Computed values

| Formula | Space group | System | expt. | Theory | Remark | Result |
|---|---|---|---|---|---|---|
| tetragonal Zr2NbSi2 | #127 | (101) face, 11.4 Å film | - | HSE06 | doubtful: it includes the strain energy of another functional's geometry | surface energy 2.60 J/m² |
| orthorhombic yttrium orthoaluminate | #62 | Al-site As, 1 in 8 | - | LDA | doubtful: it includes the strain energy of another functional's geometry | substitution energy 7.43 eV |
| Cu2HgSiS4 | I-42m | - | Cu2HgSiS4 (wurtz-stannite, Pmn21): density 5.218 g/cm³ (300 K, X-ray) | r2SCAN | - | density 5.231 g/cm³; mean distance to the nearest neighbour 2.239 Å; lattice constant a 5.469 Å; lattice constant c 10.27 Å; mean distance from Cu to its 4 nearest neighbours 2.304 Å |
| Mg2GeO4 | Fddd | (001) surface, 10.8 Å film | Mg2GeO4 (spinel, Fd-3m): optical gap 5.1 eV (film, spectroscopic ellipsometry) | HISS | - | calculated band gap 5.56 eV |
| hexagonal Sc3ZnAl3Si2 | #189 | (10-10) face, 11.6 Å film | - | HSE06 | - | density of states within about 0.2 eV of the Fermi level 0.239 states/eV per atom |
| monoclinic NbTi2Te6 | #12 | isolated sheet, 2 layers | - | rev-vdW-DF2 | - | calculated band gap 0.00 eV |
| monoclinic PtNb2Se6 | #12 | - | - | rev-vdW-DF2 | doubtful: it includes the strain energy of another functional's geometry | energy of formation -0.68 eV per atom |
| tetragonal Ca2CuN2 | #139 | Cu-site Ag, 1 in 9 | - | r2SCAN+SOC | - | density of states within about 0.4 eV of the Fermi level 0.596 states/eV per atom |
| rhombohedral AuCuF6 | #148 | (11-20) face, 10.6 Å film | - | rVV10 | - | ionization potential 8.65 eV |
| Ca2Cu4Si3P | P4mm | - | - | r2SCAN+D4 | - | density of states within about 0.4 eV of the Fermi level 0.246 states/eV per atom |
| tetragonal RuRhNiAl3 | #99 | Al-site Ge (next to 6 Al, 4 Ni and 4 Ru), 1 in 12 | - | PBEsol | - | substitution energy 0.74 eV |
| trigonal zinc tetracyanoborate | #164 | - | - | r2SCAN+D3(BJ) | - | volume 14.9 Å³ per atom |